Calculated properties

Q: What does r2SCAN+rVV10 give for NaMnSb [P4/nmm]?
A: The hole effective mass in the heaviest direction is 4.71 m_e, the VB1–VB2 splitting at the VBM is 0.00 eV, the smallest vertical gap to the next band up among states near the conduction band edge is 0.00 eV and the smallest energy separation to the next band among states near the valence band maximum is 0.00 eV.

In the lab, CuI (F-43m) shows a hole mass of 1.4 m_e (from emission band temperature shift, exciton-electron collision emission).
Q: What does r²SCAN give for beta-CuI [P-3m1]?
A: The hole effective mass in the heaviest direction is 2.82 m_e, the VB1–VB2 splitting at the VBM is 0.00 eV, the smallest vertical gap to the next band up among states near the conduction band edge is 1.41 eV, the smallest energy separation to the next band among states near the valence band maximum is 0.00 eV and the r2SCAN-calculated average conduction-band effective mass parallel to the layers is 0.32 m_e.

Q: What does r²SCAN give for BiSI [Pnma]?
A: The hole effective mass in the heaviest direction is 3.36 m_e, the VB1–VB2 splitting at the VBM is 0.00 eV, the smallest vertical gap to the next band up among states near the conduction band edge is 0.00 eV, the smallest energy separation to the next band among states near the valence band maximum is 0.00 eV and the limited conduction-band density-of-states mass m_d from r²SCAN is 1.45 m_e.

Task: estimate the r²SCAN result for InNbO₃ [R-3].
Answer: hole effective mass in the heaviest direction 1.54 m_e, hole density-of-states effective mass 0.65 m_e, VB1–VB2 splitting at the VBM 3.00 eV, smallest energy separation to the next band among states near the valence band maximum 2.92 eV and average in-plane m_h* 0.43 m_e

Q: What does r2SCAN+rVV10 give for PbIBr [Pnma]?
A: The hole effective mass in the heaviest direction is 2.03 m_e, the VB1–VB2 splitting at the VBM is 0.00 eV, the smallest vertical gap to the next band up among states near the conduction band edge is 0.00 eV, the smallest energy separation to the next band among states near the valence band maximum is 0.00 eV, the average effective mass of the heavier carrier is 1.57 m_e and the ⟨m*⟩(heavier carrier)/⟨m*⟩(lighter carrier) is 2.31.

Q: What does r2SCAN+rVV10 give for Lu₄N₂Se₃ [C2/m]?
A: The hole effective mass in the heaviest direction is 4.23 m_e, the VB1–VB2 splitting at the VBM is 0.99 eV, the smallest vertical gap to the next band up among states near the conduction band edge is 1.03 eV, the smallest energy separation to the next band among states near the valence band maximum is 0.46 eV and the limited DOS effective mass of electrons is 1.27 m_e.

Q: What does r2SCAN+rVV10 give for Ba4CdZnAs4 [I222]?
A: The hole effective mass in the heaviest direction is 1.46 m_e, the VB1–VB2 splitting at the VBM is 0.05 eV, the smallest vertical gap to the next band up among states near the conduction band edge is 0.07 eV, the smallest energy separation to the next band among states near the valence band maximum is 0.00 eV, the average effective mass of the heavier carrier is 0.67 m_e and the electron vs. hole anisotropy contrast is 2.1.

Task: estimate the r2SCAN+rVV10 result for ScSCl [Pmmn] (remark: or more).
Answer: hole effective mass in the heaviest direction 50 m_e

Task: estimate the r²SCAN result for FeGaN₂ [I-42d].
Answer: hole effective mass in the heaviest direction 7.09 m_e, VB1–VB2 splitting at the VBM 0.64 eV, smallest vertical gap to the next band up among states near the conduction band edge 0.04 eV and smallest energy separation to the next band among states near the valence band maximum 0.29 eV

Task: estimate the r2SCAN+rVV10 result for GaGeSe [P6₃mc].
Answer: hole effective mass in the heaviest direction 1.15 m_e, VB1–VB2 splitting at the VBM 0.16 eV, smallest vertical gap to the next band up among states near the conduction band edge 0.55 eV, smallest energy separation to the next band among states near the valence band maximum 0.06 eV, splitting between the spin-up and spin-down conduction band minima 0.00 eV and absolute VBM offset between spin channels 0.00 eV

Q: What does r2SCAN+rVV10 give for SrMgGe [Pnma]?
A: The hole effective mass in the heaviest direction is 0.53 m_e, the VB1–VB2 splitting at the VBM is 0.21 eV, the smallest vertical gap to the next band up among states near the conduction band edge is 0.17 eV, the smallest energy separation to the next band among states near the valence band maximum is 0.00 eV, the average effective mass of the heavier carrier is 0.41 m_e and the electron vs. hole anisotropy contrast is 12.0.

Task: estimate the r²SCAN result for Li₄FeSb₂ [Cm].
Answer: hole effective mass in the heaviest direction 1.70 m_e, VB1–VB2 splitting at the VBM 0.23 eV, smallest vertical gap to the next band up among states near the conduction band edge 0.12 eV, smallest energy separation to the next band among states near the valence band maximum 0.15 eV, splitting between the spin-up and spin-down conduction band minima 0.00 eV and absolute VBM offset between spin channels 0.00 eV

Q: What does r²SCAN give for Tl₂YSbS₄ [R-3m]?
A: The hole effective mass in the heaviest direction is 0.47 m_e, the hole density-of-states effective mass is 0.36 m_e, the VB1–VB2 splitting at the VBM is 1.32 eV, the smallest energy separation to the next band among states near the valence band maximum is 0.97 eV and the maximum electron or hole effective mass over all directions is 0.59 m_e.

Q: What does r²SCAN give for double perovskite Cs₂AgAsCl₆?
A: The hole effective mass in the heaviest direction is 0.45 m_e, the VB1–VB2 splitting at the VBM is 1.01 eV, the smallest vertical gap to the next band up among states near the conduction band edge is 1.97 eV, the smallest energy separation to the next band among states near the valence band maximum is 0.91 eV, the splitting between the spin-up and spin-down conduction band minima is 0.00 eV and the absolute VBM offset between spin channels is 0.00 eV.

Task: estimate the r²SCAN result for ReAlSi [Ibam].
Answer: hole effective mass in the heaviest direction 8.73 m_e, hole density-of-states effective mass 0.66 m_e, VB1–VB2 splitting at the VBM 0.85 eV, smallest energy separation to the next band among states near the valence band maximum 0.75 eV, electron vs. hole anisotropy contrast 26.5 and average effective mass of the heavier carrier 0.54 m_e

Task: estimate the r²SCAN result for TlFeSe₂ [I-4m2] (remark: or more).
Answer: hole effective mass in the heaviest direction 50 m_e